Crystal & System & Functional & Remark & H_rel (298 K, separated reactants as zero) [kJ/mol] \\
\hline
intermediate of the gas-phase oxidative addition Ru(cod)(CO)2 + H2 → RuH2(cod)(CO)2 & singlet, with both the old and the new bonds; cod: 1,5-cyclooctadiene & PW6B95-D3(BJ)//ωB97X-D3(BJ) & not checked against measurements & -39.7 \\
complex of BCl2CH2CH3 with Al(C2H5)2Cl formed when BCl3 and Al(C2H5)3 exchange ligands in the gas phase & 2S+1 = 1 & PW6B95-D3(BJ)//ωB97X-D3(BJ) & not checked against measurements & -175.9 \\
reactant complex (RC) for HfCl4 + HOSiH2OSiH2OH → Hf(OSiH2OSiH2OH)Cl3 + HCl in the gas phase & singlet; second reactant: a molecular model of a pair of neighbouring silanols; surface modeled: silica & PBE0-D3(BJ)//ωB97X-D3(BJ) & not checked against measurements & -114.5 \\
the reactant complex of the gas-phase reaction CH3C(O)OH + SiH(OSiH3)3 → H2 + Si(OSiH3)3(OC(O)(CH3)) & singlet; second reactant: a molecular model of a hydride; surface modeled: silica & ωB97M-V//ωB97X-D3(BJ) & not checked against measurements & -32.3 \\
the product complex of the gas-phase protolysis Mo(N(CH3)2)4 + CH3OH → Mo(N(CH3)2)3(CH3O) + HN(CH3)2 & singlet & ωB97M-V//ωB97X-D3(BJ) & not checked against measurements & -57.6 \\
the reactant complex of the gas-phase oxidative addition Ru(dmbd)(CO)2 + NH3 → RuH(dmbd)(NH2)(CO)2 & singlet; dmbd: 2,3-dimethylbutadiene & r²SCAN-D4//ωB97X-D3(BJ) & not checked against measurements & -101.2 \\
intermediate of the gas-phase ligand exchange Rh(Me-amd)(CO)2 + BH3 → RhH(CO)2 + BH2N(C(CH3)(NCH3))(CH3) & singlet, with both the old and the new bonds; Me-amd: N,N'-dimethylacetamidinate & PW6B95-D3(BJ)//ωB97X-D3(BJ) & not checked against measurements & -226.2 \\
complex of WH(O)Cl3 with Al(CH3)2Cl formed when WOCl4 and AlH(CH3)2 exchange ligands in the gas phase & 2S+1 = 1 & PW6B95-D3(BJ)//ωB97X-D3(BJ) & not checked against measurements & -164.4 \\
reactant adduct in the vapor-phase ligand-exchange step MoF6 + AlH3 → MoHF5 + AlH2F & 2S+1 = 1 & PW6B95-D3(BJ)//ωB97X-D3(BJ) & not checked against measurements & -24.8 \\
the reactant complex of the gas-phase insertion CuCl + SiF2 → Cu(SiClF2) & singlet & PBE0-D3(BJ)//ωB97X-D3(BJ) & not checked against measurements & -150.7 \\
reactant complex of the gas-phase abstraction Nb((CH3)3CN)(N(CH3)2)3 + H → Nb(CH3C(CH2)(CH3)N)(N(CH3)2)3 + H2 & total electron spin 1/2 & PBE0-D3(BJ)//ωB97X-D3(BJ) & not checked against measurements & -36.7 \\
intermediate of the gas-phase ligand exchange RhCl(CO)2 + Al(N(CH3)2)3 → Rh(N(CH3)2)(CO)2 + Al(N(CH3)2)2Cl & spin multiplicity 1, containing both the breaking and the forming bonds & ωB97M-V//ωB97X-D3(BJ) & not checked against measurements & -237.7 \\